| crystal | space group | system | theory | remark | theoretical E_gap [eV] |
|---|---|---|---|---|---|
| Rh2Sn3Pb | Fmm2 | - | HSE06 hybrid DFT | - | 0.00 |
| IrCoAl2 | P4/mmm | (110) surface, 8.3 Å film | DFT (PBEsol) | - | 0.00 |
| YRuSi | P4/nmm | (100) surface, 14.6 Å film | HISS | - | 0.00 |
| VRh8 | - | slab cut parallel to the (100) plane, ~8 Å thick ({110} of the parent cubic lattice) | HSE06 hybrid DFT | - | 0.00 |
| Pt2Ni3Al5 | P4/mmm | (110) surface, 6.3 Å film | HSE06 hybrid DFT | - | 0.00 |
| ordered Mg0.2Cd0.8O | - | slab cut parallel to the (001) plane, approximately 9 Å thick, with Hg on the outermost Cd sites | vdW-DF3-opt1 | - | 0.00 |
| Sc2SeS | R3m | - | r2SCAN meta-GGA | - | 0.00 |
| LiAl3In2S4Se4 | P-4 | - | DFT (PBEsol) | - | 1.69 |
| LiBa2AgP2 | P-6m2 | (11-20) facet, 8.9-Å-thick slab | HSE06 hybrid DFT | - | 1.29 |
| V2FePt3 | - | slab cut parallel to the (010) plane, ~11 Å thick ({110} of the parent tetragonal lattice) | rMS-RPBEl | not the ground state; doubtful | 0.00 |
| HfTiAuCu | P4mm | (110) facet, 4.6-Å-thick slab | HSE06 hybrid DFT | - | 0.00 |
| MnFe2Ga | Immm | (010) surface, 6.0 Å film | DFT-LDA | - | 0.00 |
| ZrPd2Si2 | Cmc21 | (010) facet, 16.8-Å-thick slab | HSE12s | - | 0.00 |
| Ca3SiS | Imma | - | HSEsol | - | 1.04 |
| Sn2InSbSe5 | Cmc21 | - | HSE12s | - | 1.18 |
| MgPtIn | F-43m | (110) facet, 11.1-Å-thick slab | DFT (PBEsol) | - | 0.00 |
| RbBrF2 | R-3m | - | HSE12s | - | 4.87 |
| CuMoO4 | Cmcm | - | HSE03 | - | 3.10 |
| BaAlGaSe4 | Ama2 | - | r2SCAN+D3(BJ) | - | 2.81 |
| Ni4Au2Cu2Ag | Cm | - | HSE06 hybrid DFT | - | 0.00 |
| LaCoC | P21/c | - | HSE06 hybrid DFT | doubtful | 0.29 |
| Ti2Zn5Si | Pbam | (100) facet, 5.5-Å-thick slab | HSE06 hybrid DFT | - | 0.00 |
| ordered In0.6Al0.4As0.2Sb0.8 | I-4m2 | - | HSE06 hybrid DFT | - | 0.71 |
| BaAgCuS2 | Cmme | - | BEEF-vdW | - | 1.47 |
| UGeTe | I4/mmm | - | HISS | - | 0.00 |
| TiAu2Al | - | slab cut parallel to the (110) plane, ~9 Å thick | TASK | - | 0.00 |
| KBiSSe | R3m | (11-20) facet, 10.4-Å-thick slab | WC | - | 1.33 |
| Pb6Se5Te | P-3m1 | - | HSE06 hybrid DFT | - | 0.87 |
| Sc3Ta2NbC6 | - | slab cut parallel to the (010) plane, film thickness ca. 14 Å, Miller–Bravais indices {11-20} in the hexagonal parent, Zr substitution at the outermost Sc positions | HISS | - | 0.00 |
| Mg2PtPd3 | Cmmm | - | HISS | - | 0.00 |
| USeO5 | P21/m | 2D slab, 2 ML | r2SCAN+D3(BJ) | - | 2.42 |
| MgCd3Zn2S6 | - | (10-10) film, about 12 Å thick ({11-20} on the underlying hexagonal axes), with O for the outermost S | HSE06 hybrid DFT | - | 3.05 |